Simulation summary

BiCuOS in P4/nmm, (114) surface by r2SCAN+rVV10 -> surface energy 0.82 J/m²
Zr3P (zirconium phosphide) in No. 86, (100) face by r²SCAN -> surface energy 1.96 J/m²
Zn2Ge3O8 in No. 212, (110) face by r²SCAN -> surface energy 1.24 J/m²
Be2TeSe in I-42d, (103) surface by r2SCAN+rVV10 -> surface energy 0.80 J/m²
Mn-Fe-Al compound MnFe5Al6 in No. 65, (001) face by r²SCAN -> surface energy 2.40 J/m²
cubic thallium(I) iodide, (321) face by r2SCAN+rVV10 -> surface energy 0.26 J/m²
La2Pd4GaGe3 (lanthanum palladium gallium germanide) in No. 115, (100) face by r²SCAN -> surface energy 1.20 J/m²
BiMg2O4 in Fd-3m, (311) surface by r²SCAN -> surface energy 0.91 J/m²